{"compound": "WMoGeSi3", "space_group": "P4mm", "system": "Pb substituting for Mo, 1 in 4", "method": "r2SCAN meta-GGA", "density of states N(E) averaged over approximately E_F ± 0.4 eV [states/eV per atom]": 0.314}
{"compound": "AgAl", "space_group": "Pm", "system": "substitutional gallium impurity at the aluminum site (site 2 of 4), 1 in every 16 substituted", "method": "DFT (PBEsol)", "density of states N(E) averaged over approximately E_F ± 0.4 eV [states/eV per atom]": 0.306}